First-principles data

crystal & space group & case & functional & remark & result \\
\hline
PbSe2 & I4/mcm & Lu substituting for Pb, 12.5% Lu & HSE06 hybrid DFT & - & calculated largest energy gap near the Fermi level 0.523 eV; calculated energy gap between occupied and unoccupied states 0.000 eV \\
dinickel boride (Ni$_{2}$B) & No. 140 & rhodium substitutional on nickel, 1 in 16 & r2SCAN meta-GGA & - & substitution energy 0.32 eV \\
Ca4Pd2N & I4/mmm & (100) surface, 4.7 Å film & r2SCAN meta-GGA & - & DOS within ~0.2 eV of E$_{F}$ 0.458 states/eV per atom \\
discandium carbide (Sc$_{2}$C) & No. 164 & iron substitutional on scandium, 1 in 18 & DFT (PBEsol) & - & substitution energy 1.39 eV \\
Cu$_{7}$P & No. 225 & neutral phosphorus antisite on the copper site (next to 12 Cu), 32-atom cell, P-rich & WC & doubtful: it includes the strain energy of another functional's geometry & energy of formation -0.46 eV \\
YHBrI & No. 186 & sulfur substitutional on bromine, 1 in 8 & r²SCAN+D3(BJ)-ATM & doubtful: the moment doesn't fit the electron count, so bands are partly filled on this k-mesh & net spin magnetic moment per cell 0.863 μ_B; maximum local spin moment 0.237 μ_B \\
NiSnSb & Pmn21 & (100) surface, 10.3 Å film & r²SCAN+rVV10 & - & work function 4.49 eV \\
Mn$_{3}$Ir$_{3}$Co$_{3}$Pb$_{2}$Si & No. 44 & - & r2SCAN meta-GGA & - & bulk elastic modulus 172 GPa \\